[r2SCAN+rVV10] unsupported 8-cation-layer HfO₂ (001) slab cleaved from the tetragonal P42/nmc phase, indexed on a 3.6 × 3.6 × 5.2 Å cell, with 2 × (O replaced by 2 F) on each face per 25 Å² cell (remark: not checked against measurements; the film left that phase as it relaxed, and what it became depends on the search): excess normal force per unit width per face along the 5.04 Å cell edge (positive in tension) = -5.41 N/m, excess stress per surface transverse to the 5.04 Å cell edge (positive values tensile) = 1.01 N/m, per-face excess shear stress magnitude along the 5.04 Å cell vector = 0.03 N/m
[r2SCAN+rVV10] vacuum-separated Hf₀.₅Zr₀.₅O₂ (001) slab containing 4 cation planes and constructed from the non-centrosymmetric orthorhombic structure (space group Pca2_1), polar axis c, Hf and Zr in alternate planes, with 2 H2O taken up on each face per 26 Å² cell, faces named by its polarization as cut (remark: not checked against measurements; the film left that phase as it relaxed, and what it became depends on the search): excess normal force per unit width per face along the 5.04 Å cell edge (positive in tension) = -3.70 N/m, excess stress per surface transverse to the 5.04 Å cell edge (positive values tensile) = -4.48 N/m, per-face excess shear stress magnitude along the 5.04 Å cell vector = 0.01 N/m